{"formula": "ordered Cs0.5Li0.5Br", "sg": "P4/nmm", "xc": "DFT-HSE06", "energy of formation [eV/atom]": -1.81}
{"formula": "CuPd2Cl6", "sg": "P-1", "xc": "r2SCAN+rVV10", "largest atomic moment [μB]": 0.57, "magnetisation [T]": 0.00, "lead of parallel spins over the best other order [meV per magnetic atom]": -2.5}